AlZnPtRu (space group No. 216), neutral V_Al, calculated in a cell of 32 atoms by r²SCAN → near-Fermi-level density of states (DOS, window half-width ≈ 0.4 eV) 0.447 states/eV per atom
cubic mercuric fluoride, In_Hg, sublattice concentration 1/16 by HSE → calculated widest band gap in the vicinity of the Fermi level 2.695 eV, calculated gap between the highest occupied and lowest unoccupied levels 0.000 eV
Ag₃RbSe₂ (space group No. 12) by MS-B86bl → calculated VBM–CBM gap 0.3 eV
BaAlSiH (space group P3m1) by GGA-PBEsol → strong-absorption onset (α = 10 μm⁻¹) 1.305 eV, power reflection coefficient at 589 nm 50.06 %, n at 589 nm 4.703, 589 nm extinction coefficient 2.269, n at 193 nm 1.106, 193 nm extinction coefficient 1.811
GeBi2Se4 (space group R-3m), under +0.8% of biaxial strain in the (0001) plane (on the ordered crystal's own axes) by optB88-vdW → near-Fermi-level density of states (DOS, window half-width ≈ 0.4 eV) 0.460 states/eV per atom
Li₂Rb₃I₅ (space group No. 71), Se_I (4-fold site), sublattice concentration 1/25 by HLE16 → total spin magnetic moment of the cell 1.042 μ_B, max. atomic spin moment m_s 0.503 μ_B
Al6NAsSb4 (space group C2) by LDA → formation energy from the elements -0.3 eV per atom
Ti₂TeSe₆ (space group No. 12), 2D slab, 1-layer by r2SCAN+D3(BJ)+SOC (remark: doubtful: it includes the strain energy of another functional's geometry) → formation energy from the elements -0.7 eV per atom
NiNb₃ (space group No. 223) by SevenNet-0 (machine-learned potential) → VRH Poisson's ratio 0.395, speed of sound (longitudinal, polycrystalline) 5.293 km s⁻¹, shear sound speed (polycrystalline) 2.203 km s⁻¹, θ_D from the mean sound velocity 290.6 K
Mg₃S₂Se (space group No. 9), (010) surface plane, 18.3 Å slab by HSE → conduction band minimum below the vacuum level 3.0 eV
Ag5Se2S (space group Imm2), (100) surface, 4.4 Å film by LDA (remark: doubtful: the cells may differ in a second way, such as a distortion that only some of them made, so their differences needn't come from the stated change) → vacuum work function 5.5 eV
Sn₂Ge₄TeS₅ (space group No. 6) by MACE-MPA-0 (machine-learned potential) (remark: doubtful: it relaxed to a cell whose proportions differ from the given one's by over 8%) → bulk modulus B_0 15 GPa
AlGa₅N₅P (space group No. 8) by r²SCAN → unit cell dimension a 12.14 Å, lattice parameter b 3.277 Å, lattice parameter c 7.803 Å
copper(II) tetracyanoborate (space group No. 12) by HSE06+D3 → magnetic moment per atom 0.1 Bohr magnetons per atom
Ta5Cu4Ge4 (space group P-1), Zr substituting for Ta (11-fold site), 1 in 10 by r²SCAN → substitution energy -1.0 eV
Bi₂MnS₄ (space group No. 2) by r2SCAN+rVV10 (remark: not the ground state) → max. atomic spin moment m_s 4.481 μ_B
Nb2Ni9Cu (space group P4/mmm) by r²SCAN → unit cell dimension a 3.609 Å, lattice parameter c 10.68 Å
ScFeGe (space group P4/nmm), Co substituting for Fe, 1 in 8 by r²SCAN → near-Fermi-level density of states (DOS, window half-width ≈ 0.4 eV) 0.576 states/eV per atom, spin polarisation in the vicinity of the Fermi level -43.64 %, total spin magnetic moment of the cell 20.95 μ_B, max. atomic spin moment m_s 2.944 μ_B
CdAg₂SiS₂Se₂ (space group No. 5), Zn_Ag, sublattice concentration 1/8 by optB88-vdW → calculated widest band gap in the vicinity of the Fermi level 0.509 eV, calculated gap between the highest occupied and lowest unoccupied levels 0.000 eV
Au₃PdLa₂Ge₄ (space group No. 115), Al_Ge (site 2 of 3), sublattice concentration 1/16 by r²SCAN → unit cell dimension a 4.440 Å, lattice parameter c 10.47 Å, average distance from the dopant site to its 4 nearest neighbors 2.560 Å, change in cell volume per atom -0.240 %
Rh3Co4 (space group R-3m), (11-20) surface, 3.9 Å film by r2SCAN+rVV10 → vacuum work function 4.5 eV
Al₂NiIr₂MnZr₂ (space group No. 115), neutral Al_Mn, calculated in a cell of 32 atoms by GGA-PBEsol → near-Fermi-level density of states (DOS, window half-width ≈ 0.4 eV) 0.486 states/eV per atom
PtZrSi₂ (space group No. 63) by GGA-PBEsol → formation energy from the elements -0.9 eV per atom
mercury pyroantimonate (space group No. 227), neutral V_O (4-fold site), calculated in a cell of 44 atoms by GGA-PBEsol → near-Fermi-level density of states (DOS, window half-width ≈ 0.4 eV) 0.022 states/eV per atom